Relaxed structures from a DFT study of the reaction I* + H* → HI(g) (recombinative desorption) at an adatom and the nearest rest atom (Ge-I and Sn-H) on otherwise clean Ge(111)-2×2 with adatoms

They can include metastable forms and reference structures, such as a clean host or a free molecule. Learned potentials proposed many of the starting structures, and made any amorphous part.

A slab (Ge98H13ISn), relaxed in r2SCAN+rVV10 with the first 36 atoms held:
113
Lattice="13.8573 0 0 6.9286 12.0007 0 0 0 30" pbc="T T F"
H 0 0 6
H 6.929 0 6
H 3.464 2 6
H 10.393 2 6
H 6.929 4 6
H 13.857 4 6
H 3.464 6 6
H 10.393 6 6
H 6.929 8.001 6
H 13.857 8.001 6
H 10.393 10.001 6
H 17.322 10.001 6
Ge 0 0 7.54
Ge 6.929 0 7.54
Ge 3.464 2 7.54
Ge 10.393 2 7.54
Ge 6.929 4 7.54
Ge 13.857 4 7.54
Ge 3.464 6 7.54
Ge 10.393 6 7.54
Ge 6.929 8.001 7.54
Ge 13.857 8.001 7.54
Ge 10.393 10.001 7.54
Ge 17.322 10.001 7.54
Ge 2.309 0 8.357
Ge 9.238 0 8.357
Ge 5.774 2 8.357
Ge 12.703 2 8.357
Ge 2.309 4 8.357
Ge 9.238 4 8.357
Ge 5.774 6 8.357
Ge 12.703 6 8.357
Ge 9.238 8.001 8.357
Ge 16.167 8.001 8.357
Ge 5.774 10.001 8.357
Ge 12.703 10.001 8.357
Ge 2.305 0.009 10.811
Ge 5.771 2 10.757
Ge 12.703 2 10.805
Ge 2.305 3.992 10.811
Ge 9.235 4.006 10.807
Ge 5.783 6.001 10.811
Ge 12.704 6.004 10.756
Ge 9.235 7.997 10.809
Ge 16.164 8.005 10.808
Ge 5.775 9.998 10.756
Ge 12.712 10.001 10.811
Ge 16.164 11.996 10.808
Ge 4.632 0.02 11.603
Ge 8.049 1.999 11.592
Ge 4.632 3.979 11.602
Ge 11.565 4.03 11.589
Ge 14.989 5.999 11.6
Ge 4.631 8.02 11.6
Ge 11.56 7.98 11.6
Ge 8.06 10.002 11.6
Ge 18.493 11.97 11.59
Ge 15.003 2 11.662
Ge 8.088 6.002 11.663
Ge 15.017 9.998 11.664
Ge 8.02 2.001 14.034
Ge 11.582 4.067 14.025
Ge 18.511 11.934 14.027
Ge 4.665 0.064 14.063
Ge 14.986 2.001 14.135
Ge 4.666 3.936 14.061
Ge 8.095 6.013 14.136
Ge 14.92 5.991 14.055
Ge 11.587 7.918 14.055
Ge 18.514 8.083 14.055
Ge 7.991 10.012 14.055
Ge 15.024 9.99 14.137
Ge 10.402 2 14.479
Ge 17.318 6.005 14.482
Ge 10.388 9.992 14.482
Ge 13.843 0.01 15.017
Ge 3.435 2 14.964
Ge 6.955 4.014 14.982
Ge 13.843 3.991 15.016
Ge 10.391 5.988 15.016
Ge 6.931 7.997 15
Ge 13.861 8.004 15.002
Ge 17.319 10.013 15.018
Ge 13.883 11.986 14.984
Ge 10.402 2.009 16.815
Ge 17.299 6.036 16.877
Ge 10.375 9.995 16.878
Ge 3.367 2.009 17.453
Ge 7.005 4.081 17.478
Ge 13.703 4.132 17.524
Ge 10.575 6 17.523
Ge 13.775 7.817 17.505
Ge 6.852 8.192 17.503
Ge 17.503 10.014 17.526
Ge 13.939 11.927 17.48
Ge 20.629 11.876 17.525
Ge 16.142 4.155 18.043
Ge 5.651 6.076 18.041
Ge 16.213 7.937 18.048
Ge 9.289 8.077 18.04
Ge 12.58 9.932 18.044
Ge 9.21 11.86 18.048
Ge 9.413 0.152 18.104
Ge 12.509 2.003 18.101
Ge 9.409 3.86 18.103
Sn 5.772 2.003 18.396
Ge 12.698 6.002 18.782
Ge 19.629 10.001 18.782
Ge 17.308 6.023 19.485
Ge 10.376 9.981 19.485
Ge 10.414 2.007 19.673
H 5.746 2.004 20.114
I 10.405 2.013 22.245
